Computed values

rev-vdW-DF2 run on TiZrI5Br (space group Cm, no. 8) finished: formation energy = -1.3 eV per atom
HSE06 run on Pt2Ni3 (space group I4/mmm), (110) surface, 3.8 Å film (remark: doubtful: it includes the strain energy of another functional's geometry) finished: E_surf = 1.8 J/m²
PET-OMat-S (machine-learned potential) run on GaMn4C2As (space group P-6m2, no. 187), (11-20) face, slab thickness = 4.4 Å finished: E_surf = 1.7 J/m²
SevenNet-l3i5 (machine-learned potential) run on CuSnSbSe3 (space group P21/m) finished: volume = 26 Å^3/atom
PBEsol run on Y4CaSrO8 (space group F-43m, no. 216) finished: orientationally averaged effective hole mass (harmonic average) = 1.555 mₑ, Hill-averaged shear modulus G_H = 44.12 GPa, VRH-averaged elastic modulus E = 117.8 GPa, max. Γ phonon freq. (computed cell) = 560.9 cm^-1, energy of mixing ΔE_mix (reference states: SrY2O4 and CaY2O4, both in space group Fd-3m) = 2.175 meV per atom, ν_VRH = 0.335
GAM run on V4CrMn3 (space group P4/mmm) (remark: doubtful: it includes the strain energy of another functional's geometry) finished: formation energy = 0.0 eV per atom
HSE06 run on SnNiCoZr (space group F-43m, no. 216), (110) face, slab thickness = 4.4 Å (remark: doubtful: it includes the strain energy of another functional's geometry) finished: E_surf = 1.5 J/m²
HSE06+D3 run on CdAt2 (space group R-3m, no. 166), nanosheet, thickness 1 layer finished: cleavage energy = 0.2 J/m²
PBEsol run on Y6CSe5 (space group C2/m, no. 12), (010) face, slab thickness = 11.9 Å finished: work function φ = 3.0 eV
PBEsol run on ZnNaKO2 (space group C2/c, no. 15), (001) face, slab thickness = 6.7 Å finished: E_vac − E_CBM = 2.1 eV
r2SCAN run on Al3RuTa2 (space group P63/mmc, no. 194), (10-10) face, slab thickness = 13.3 Å finished: calculated bandgap = 0.0 eV
r2SCAN+D3(BJ) run on TiZnBaSe4 (space group P4/nbm, no. 125), (100) face, slab thickness = 16.3 Å finished: ionisation energy = 6.1 eV
PBEsol run on FeZr3N (space group Cmcm, no. 63), Co at the Fe position, 1 out of 6 finished: cell parameter a = 3.246 Å, b = 11.09 Å, cell length c = 8.659 Å, avg. dopant–NN distance (6 neighbors) = 2.623 Å, relative variation of the volume per atom = 0.027 %
r2SCAN+SOC run on Mg2ZrPt9 (space group P4/mmm) finished: density of states within about 0.4 eV of the Fermi energy = 0.670 states/eV per atom
PBEsol+DMFT run on Fe6Pt5Ni (space group Immm), (001) surface, 5.6 Å film finished: calculated bandgap = 0.0 eV
SCAN run on Ga3Pd4Ca2Si (space group P-4m2, no. 115) (remark: doubtful: it includes the strain energy of another functional's geometry) finished: formation energy = -0.8 eV per atom
PBEsol run on Ir3Ru (space group P63/mmc, no. 194), (10-10) face, slab thickness = 9.4 Å finished: E_surf = 3.0 J/m²
PBEsol run on AlNaI4 (space group I-4, no. 82), (100) face, slab thickness = 7.1 Å finished: ionisation energy = 6.5 eV
r2SCAN+rVV10 run on MgCd7Te8 (space group Fmm2), neutral Te vacancy (site 3 of 4), 32-atom cell, from the pure elements finished: formation energy = 2.9 eV
LDA run on MgNiN (space group P42/mmc), Mn substituting for Mg, 1 in 8 (remark: doubtful: it includes the strain energy of another functional's geometry) finished: substitutional energy = 1.3 eV
PBEsol run on AlCuTi (space group Imma, no. 74), In at the Al position, 1 out of 12 (remark: doubtful: it relaxed to a cell whose proportions differ from the given one's by over 8%) finished: density of states within about 0.4 eV of the Fermi energy = 0.861 states/eV per atom, DOS spin polarization near E_F = -6.92 %, total spin magnetic moment of the cell = 10.61 μB, largest atomic spin magnetic moment = 0.737 μB
DD-RSH-CAM run on ZnCdMg2Te4 (space group Cm, no. 8), Sb at the Te position (next to 2 Cd, 1 Mg and 1 Zn), 1 out of 16 finished: calculated largest energy gap near the Fermi level = 1.517 eV, calculated energy gap between occupied and unoccupied states = 0.000 eV
PBEsol run on SnGeSi3 (space group C2/m, no. 12), neutral Si vacancy (next to 1 Ge and 3 Sn), 30-atom cell, μ_i = μ_i(pure element) finished: formation energy = 1.0 eV
r2SCAN+D3(BJ) run on GaInSSe2 (space group R3m, no. 160), nanosheet, 2L finished: cleavage energy = 0.4 J/m²
PET-MAD-S 1.6 (machine-learned potential) run on orthorhombic CaGeO3 perovskite, Ga at the Ge position, 1 out of 8 finished: substitutional energy = 0.3 eV
MS-B86bl run on NbWIrO9 (space group P3), neutral O interstitial, 36-atom cell, from the pure elements (remark: doubtful: it includes the strain energy of another functional's geometry) finished: formation energy = 1.6 eV
mBJ run on Hf2GeSiO8 (space group C2), La substituting for Hf (site 1 of 2), 1 in 4 finished: total spin magnetic moment of the cell = 1 μB, largest atomic spin magnetic moment = 0.364 μB
HSE06 run on tetragonal SrHfO3 (space group I4/mcm), Te substituting for Hf, 25% Te (remark: doubtful: the cell's symmetry or starting geometry may have kept it from a lower structure) finished: cell parameter a = 5.781 Å, cell length c = 8.360 Å, avg. dopant–NN distance (6 neighbors) = 2.147 Å, relative variation of the volume per atom = 2.106 %
optB88-vdW run on Pt2ZrSe5Te (space group Cm, no. 8) (remark: doubtful: it includes the strain energy of another functional's geometry) finished: formation energy = -0.6 eV per atom
TM run on shandite-type Tl2Pd3S2 finished: density of states within about 0.4 eV of the Fermi energy = 0.521 states/eV per atom
rMS-RPBEl run on AuPdLaCa (space group F-43m, no. 216), (110) face, slab thickness = 5.1 Å finished: density of states within about 0.2 eV of the Fermi energy = 0.770 states/eV per atom
HSE06 run on AuTlI6 (space group C2/m, no. 12), (100) face, slab thickness = 21.6 Å finished: E_surf = 0.1 J/m²